w-AlN, titanium-for-aluminum substitution, total magnetic moment 1 μB for q = 0 and 2 μB for q = -1 by DD-r2SCAN (remark: such values missed their lab check) -> photon energy of vertical emission on electron capture at charge 0, if radiative 0.48 eV, vertical absorption energy for exciting an electron from the defect at charge -1 to the conduction band 2.16 eV, classical (Franck-Condon) emission energy for radiative hole capture at charge -1 4.49 eV, vertical photoionization energy for hole emission from charge state 0 6.17 eV
diamond cubic Si (Fd-3m), substitutional gallium adjacent to substitutional aluminum, total magnetic moment 0 μB for q = 0 and 1 μB for q = -1 by HSE06 (remark: such energies were too low in their lab check) -> photon energy of vertical emission on electron capture at charge 0, if radiative 0.33 eV, vertical absorption energy for exciting an electron from the defect at charge -1 to the conduction band 0.86 eV, classical (Franck-Condon) emission energy for radiative hole capture at charge -1 0.28 eV, vertical photoionization energy for hole emission from charge state 0 0.81 eV
4H-SiC, carbon vacancy adjacent to a sulfur-for-carbon substitution, h-site C next to h-site C, N↑ − N↓ equivalent to 1 μB with defect charge +1 and 0 μB with defect charge 0 by r²SCAN (remark: such energies were too low in their lab check) -> photon energy of vertical emission on electron capture at charge +1, if radiative 0.78 eV, vertical absorption energy for exciting an electron from the defect at charge 0 to the conduction band 1.80 eV, classical (Franck-Condon) emission energy for radiative hole capture at charge 0 0.80 eV, vertical photoionization energy for hole emission from charge state +1 1.83 eV
monoclinic Ga2O3, gallium vacancy adjacent to a nitrogen-for-oxygen substitution, mean bond lengths 1.84 Å to the 4 O neighbours of the Ga site and 1.91 Å to the 3 Ga neighbours of the O site, net magnetization 1 μB at charge +3 and 0 μB at charge +2, metastable configuration of charge +2 by DD-r2SCAN (remark: one charge is never the lowest (negative U); the same atoms are lower as another defect; it has rearranged away from the named sites; the host also self-traps holes; such values missed their lab check) -> classical (Franck-Condon) emission energy for radiative hole capture at charge +2 0.60 eV, vertical photoionization energy for hole emission from charge state +3 4.73 eV
monoclinic HfO2, interstitial tungsten, total magnetic moment 0 μB for q = +6 and 1 μB for q = +5 by HSE06 (remark: an unsure charge correction; such energies were too low in their lab check) -> photon energy of vertical emission on electron capture at charge +6, if radiative 3.80 eV, vertical absorption energy for exciting an electron from the defect at charge +5 to the conduction band 5.68 eV
monoclinic ZrO2 (P21/c), arsenic-for-zirconium substitution, total magnetic moment 1 μB for q = 0 and 0 μB for q = -1 by r²SCAN (remark: one charge is never the lowest (negative U); such energies were too low in their lab check) -> photon energy of vertical emission on electron capture at charge 0, if radiative 1.89 eV, vertical absorption energy for exciting an electron from the defect at charge -1 to the conduction band 3.78 eV
bixbyite Y2O3, iron-for-yttrium substitution, at the Y site with 6 O neighbors (average distance 2.28 Å), spin moment 3 μB in the +2 charge state and 4 μB in the +1 charge state by r²SCAN (remark: a lower electronic state was found; such energies were too low in their lab check) -> photon energy of vertical emission on electron capture at charge +2, if radiative 2.91 eV
BN (F-43m), Co on B's site, net spin 1 μB at charge +1 and 2 μB at charge 0 by HISS (remark: such values missed their lab check) -> photon energy of vertical emission on electron capture at charge +1, if radiative 4.96 eV, vertical absorption energy for exciting an electron from the defect at charge 0 to the conduction band 6.07 eV, classical (Franck-Condon) emission energy for radiative hole capture at charge 0 0.59 eV, vertical photoionization energy for hole emission from charge state +1 1.69 eV